formula	symmetry	system	method	remark	result
SrSn₄SeS₄	Imm2	-	DFT (r2SCAN)	-	density 4.941 g/cm³; mean distance to the nearest neighbour 2.932 Å; lattice constant a 4.182 Å; lattice constant b 5.912 Å; lattice constant c 20.93 Å; mean distance from Se to its 6 nearest neighbours 2.985 Å
Fr2AgAsCl6	Fm-3m	+2.4% biaxial strain in the (001) plane, other dimensions held	DFT (PBEsol)	without LO-TO splitting	highest zone-center phonon frequency 243 cm-1
MgAl₂Se₄	P4̄2m	-	PET-MAD-S 1.6+D3(BJ) (machine-learned potential)	-	elastic constant C44 29.01 GPa; Poisson's ratio (Hill average) 0.276
H4SnNI3	R3	-	sX-LDA	-	mean electron effective mass 0.29 m_e
Sc₄PSe₃	Pm3̄m	biaxial ε_∥ = -2%, (111) plane	DFT (LDA)	doubtful	density of states within about 0.2 eV of the Fermi level 0.435 states/eV per atom
rocksalt gallium nitride	Fm3̄m	uniaxial strain ∥ [001]: +1%	DFT (r2SCAN)	-	energy relative to the unstrained cell 0.733 meV/atom; uniaxial stress, positive in tension 2.465 GPa
MnPt (platinum manganese)	P4/mmm	-	DFT (PBEsol)	-	net magnetic moment 0.0 μB/atom
In2Ga5P7	R3m	-	DFT (PBEsol)	doubtful	static dielectric constant 13
YMoO₃	Pnma	-	PBEsol+DMFT	not the ground state	largest lasting moment of a d shell in the paramagnet 2.642 μB; largest instantaneous moment of a d shell 2.839 μB
CsPdO₆I	P312	-	MACE-MPA-0+D3(BJ) (machine-learned potential)	-	elastic constant C44 6.16 GPa; Poisson's ratio (Hill average) 0.319; longitudinal speed of sound in a polycrystal 3.466 km/s; transverse speed of sound in a polycrystal 1.786 km/s; elastic Debye temperature 228.1 K
ordered W₀.₅Mo₀.₅Al	Pm	-	rSCAN	-	density of states within about 0.2 eV of the Fermi level 0.475 states/eV per atom
ScAgCuIn	F-43m	-1% biaxial strain in the (001) plane	DFT (r2SCAN)	-	calculated band gap 0.0 eV